crystal  symmetry  case  theory  electron affinity [eV]
GdMoO4  I41/amd  (101) surface, ending in Gd over 2 O, from the bulk band edges  HSE06  1.77